First-principles data

| Formula | Space group | System | Theory | Remark | Result |
|---|---|---|---|---|---|
| Co3PtNi2 | C2/m | (110) surface, 9.7 Å film | HSE06 | - | calculated band gap 0.00 eV |
| In3Al2PAs4 | Imm2 | Sn substituting for As (site 4 of 4), 1 in 20 | r2SCAN | doubtful: the moment doesn't fit the electron count, so bands are partly filled on this k-mesh | total spin magnetic moment of the cell 0.505 Bohr magnetons; largest single-site spin moment (m_max) 0.081 Bohr magnetons |
| SnCaBa₂Te₄ | P2/m | - | r2SCAN | - | reciprocal of the direction-averaged inverse hole effective mass 0.637 m_e |
| Y₂SeSTe | Imm2 | - | HSE06 | - | crystal density 4.440 g/cm³; mean nearest-neighbour (NN) spacing 2.818 Å; average distance between Se and its 4 nearest neighbours 2.808 Å; average distance between S and its 4 nearest neighbours 2.767 Å |
| LiRbH₂Br₂Cl₂ | C2 | - | AM05 | - | ΔHf -1.10 eV per atom |
| Ni₄Zr₃Sb₂As₂ | Fmm2 | neutral Ni-on-Zr antisite (10-fold site), 33-atom supercell | HSE06 | doubtful: the moment doesn't fit the electron count, so bands are partly filled on this k-mesh | calculated largest eigenvalue gap in the neighborhood of the Fermi level 0.284 eV; calculated gap between the highest occupied and lowest unoccupied levels 0.000 eV; total spin magnetic moment of the cell 2.5 Bohr magnetons; largest single-site spin moment (m_max) 1.123 Bohr magnetons |
| K2Po | Fm-3m | (111) surface, 9.6 Å film | HSE06 | - | conduction band minimum below the vacuum level 1.58 eV |
| NiAl₃Rh₄Mo₈ | I4/mmm | - | r2SCAN | - | ΔHf -0.14 eV per atom |